compound; space group; system; lab value; method; electron affinity [eV]
fluorite-type CoF₂ (111) surface; -; outermost layer F, subsurface Co, from the bulk band edges; -; HSE06 hybrid DFT; 2.55
Te₂O₃F₂ (001) surface; P-1, no. 2; outermost layer F, subsurface OF, from the bulk band edges; -; r2SCAN+rVV10; 3.63
C40 CrSi2; P6222; (10-11) surface, ending in 2 Si over Si, from the bulk band edges; -; r2SCAN meta-GGA; 4.27
BaSi6ON8; Imm2; (010) surface, ending in 2 N over N, from the bulk band edges; -; HSE06 hybrid DFT; 1.13
FeO (10-1) surface; C2/c, no. 15; outermost layer FeO, subsurface FeO, from the bulk band edges; -; HSE06 hybrid DFT; 2.00
Ca4PtO6; R-3c; (01-12) surface, ending in half a plane of O over half a plane of PtO and Ca, from the bulk band edges; -; HSE06 hybrid DFT; 1.55
8H-ZnS (10-10) surface; -; outermost layer Zn₃S₃, subsurface Zn₃S₃, from the bulk band edges; ZnS (phase not stated): electron affinity 3.9 eV (300 K); r2SCAN meta-GGA; 3.83
La3NiInS7; P63; (10-10) surface, ending in half a plane of Ni over S, from the bulk band edges; -; HSE06 hybrid DFT; 3.32